| formula | space group | case | method | energy relative to the unstrained structure [meV atom⁻¹] | uniaxial stress σ (positive in tension) [GPa] |
|---|---|---|---|---|---|
| IrCo<sub>3</sub>Si<sub>4</sub> | #146 | ε_[0001] = +2%, uniaxial | DFT (PBE) | 4.180 | 5.655 |